Compound & Symmetry & Theory & Result \\
\hline
Sn5 Sr1 & Immm, orthorhombic & r2SCAN & mean Bader charge (Sr) 1.38 e; mean Bader charge (Sn) -0.28 e \\
B2 Br1 Ce1 O4 & P-1, triclinic & r2SCAN+U & mean Bader charge (Ce) 2.23 e; mean Bader charge (B) 2.43 e; mean Bader charge (O) -1.60 e; mean Bader charge (Br) -0.70 e \\
TlCaCl3 & Cmcm & r2SCAN+rVV10 & mean Bader charge (Tl) 0.76 e; mean Bader charge (Ca) 1.59 e; mean Bader charge (Cl) -0.78 e \\
Ag1 As2 Mn1 O7 & C2, monoclinic & r2SCAN+U & mean Bader charge (Ag) 0.81 e; mean Bader charge (Mn) 1.92 e; mean Bader charge (As) 2.83 e; mean Bader charge (O) -1.20 e \\